## Mn2ZnGaGe2 [Cmcm]
AM05 results
remark: doubtful: it includes the strain energy of another functional's geometry
energy of mixing from MnGaGe and MnZnGe in the I4/mmm structure: -19.73 meV/atom